Simulation summary

When W on Ti's site in amorphous TiB2 (mean over sites) is calculated with r2SCAN (remark: not checked against measurements; a learned potential made the glass; sites were chosen for an easy hop of the host's atom), the migration barrier into a neighboring Ti vacancy is 2.66 eV.
When substitutional Ga on the Ti site in amorphous Ti₃₅Al₁₅N₅₀ (averaged over sites) is calculated with r2SCAN (remark: not checked against measurements; a learned potential made the glass; some hops don't start from their lowest state; only 2 sites gave a value; sites were chosen for an easy hop of the host's atom), the migration barrier into a neighboring Ti vacancy is 0.52 eV.